| Compound | Method | Remark | Harmonic heat capacity (100 K) [J/(g K)] | Harmonic heat capacity (150 K) [J/(g K)] | Harmonic heat capacity (200 K) [J/(g K)] | Harmonic heat capacity (250 K) [J/(g K)] | Harmonic heat capacity (300 K) [J/(g K)] | Harmonic heat capacity (400 K) [J/(g K)] |
|---|---|---|---|---|---|---|---|---|
| amorphous Si50Al32Hf18 oxynitride with 50% N | r2SCAN+rVV10 | a learned potential made the glass | 0.158 | 0.263 | 0.356 | 0.435 | 0.499 | 0.592 |